Calculated properties

We ran r2SCAN on HSE06 geometries on a Cd atom occupying a Si lattice site in β-Si<sub>3</sub>N<sub>4</sub> (charge -1, spin 1/2, about Cs symmetry, nucleus: N with 2 Si at 1.73 Å and 1 Cd at 2.14 Å, with the most spin) and found that its ¹⁴N quadrupole coupling constant e²qQ/h is 4.33 MHz and its net unpaired spin inside the atomic Voronoi polyhedron is 0.694 electrons.

When the complex formed by a Zr atom occupying an Al lattice site and a N vacancy in wurtzite AlN (charge -1, spin 1/2, about Cs symmetry, nucleus: N with 4 Al at 1.87 to 1.95 Å, 3.52 Å from the atom with the most spin, mean of 2 alike) is calculated with DD-PBE0 on HSE06 geometries (remark: the sign means little, as η is near 1), the ¹⁴N quadrupole coupling constant e²qQ/h is 0.25 MHz.